{"compound": "Sr2H3I", "space_group": "No. 164", "system": "+1% strain applied along the [1-100] axis", "method": "PBE", "softest optical mode frequency at q = 0 (negative if unstable) [cm⁻¹]": 65.86, "mean electronic dielectric constant ε∞": 4.535, "long-wavelength refractive index n∞ averaged over polarisation directions": 2.129}
{"compound": "PbO", "system": "nanosheet, biaxial strain ε∥ = +1.5%", "method": "WC", "conduction band minimum below the vacuum level [eV]": 2.14}
{"compound": "Sr2ScBiO6", "space_group": "No. 15", "method": "SevenNet-l3i5+D3(BJ) (machine-learned potential)", "E_form [eV per atom]": -2.54}
{"compound": "ScVCu2", "space_group": "No. 123", "method": "PBEsol", "lattice parameter a [Å]": 3.095, "unit-cell edge length c [Å]": 6.085, "ρ_calc [g cm⁻³]": 6.350, "average distance from each atom to its closest neighbor [Å]": 2.611}
{"compound": "LaTiPb", "space_group": "No. 194", "method": "PBEsol", "N(E) within ~0.2 eV of EF [states/eV per atom]": 1.125}
{"compound": "ordered InP0.5Sb0.5", "space_group": "No. 115", "method": "PBE", "polycrystalline shear modulus in the Voigt-Reuss-Hill approximation [GPa]": 23.57, "Hill-averaged Young's modulus [GPa]": 60.38, "elastic stiffness constant C11 [GPa]": 82.01, "elastic stiffness constant C12 [GPa]": 20.64, "elastic stiffness constant C13 [GPa]": 34.85, "elastic stiffness constant C33 [GPa]": 68.34}
{"compound": "ZrAu4", "space_group": "No. 62", "system": "shear strain of +2.25% between the [100] and [010] directions", "method": "MACE-MPA-0 (machine-learned potential)", "strain-induced change in total energy [meV/atom]": 0.939, "σ_shear [GPa]": 0.724}
{"compound": "IrPb", "space_group": "No. 191", "method": "r2SCAN", "N(E) within ~0.2 eV of EF [states/eV per atom]": 0.334}
{"compound": "rhombohedral Sb", "system": "-2.25% uniaxial deformation along [1-100], cell otherwise fixed", "method": "WC", "remark": "doubtful", "N(E) within ~0.2 eV of EF [states/eV per atom]": 0.096}
{"compound": "Pt4NiAl3", "space_group": "No. 156", "method": "MACE-MPA-0 (machine-learned potential)", "polycrystalline shear modulus in the Voigt-Reuss-Hill approximation [GPa]": 52.89, "Hill-averaged Young's modulus [GPa]": 144.0, "elastic stiffness constant C11 [GPa]": 213.0, "elastic stiffness constant C12 [GPa]": 136.2, "elastic stiffness constant C13 [GPa]": 139.4, "elastic stiffness constant C33 [GPa]": 336.5}
{"compound": "Lu2Pd2Si", "space_group": "No. 127", "method": "PET-OMat-S (machine-learned potential)", "polycrystalline shear modulus in the Voigt-Reuss-Hill approximation [GPa]": 31.78, "Hill-averaged Young's modulus [GPa]": 85.99, "elastic stiffness constant C11 [GPa]": 126.9, "elastic stiffness constant C12 [GPa]": 88.02, "elastic stiffness constant C13 [GPa]": 80.24, "elastic stiffness constant C33 [GPa]": 126.2}
{"compound": "ordered Ga0.5Al0.5N", "space_group": "No. 156", "system": "-1.5% equibiaxial strain in (0001)", "method": "PBEsol", "calculated band gap [eV]": 2.90}
{"compound": "Hf4Nb", "space_group": "No. 164", "system": "1 GPa", "method": "PET-OMat-S (machine-learned potential)", "volume per atom [Å³/atom]": 21.6}
{"compound": "Cr6CdGe", "space_group": "No. 200", "system": "+1.6% equibiaxial strain in (001)", "method": "PBEsol", "volume per atom [Å³/atom]": 12.7}
{"compound": "ordered Sc0.5Ga0.5N", "space_group": "No. 166", "method": "LDA (VWN)", "calculated band gap [eV]": 1.33}
{"compound": "1T-HfS2", "method": "PBE+D3(BJ)", "lattice parameter a [Å]": 3.598, "unit-cell edge length c [Å]": 5.759, "ρ_calc [g cm⁻³]": 6.238, "average distance from each atom to its closest neighbor [Å]": 2.536, "expt.": "a = 3.632 Å (CdI2 type), density = 6 g/cm³ (hexagonal)"}